Simulation summary

formula, symmetry, system, method, surface energy [J/m2]
TcFeAl2, Fm-3m, (111) surface, r²SCAN, 2.0
(0001) SF₆ surface, P3̄m1, -, r2SCAN+rVV10, 0.1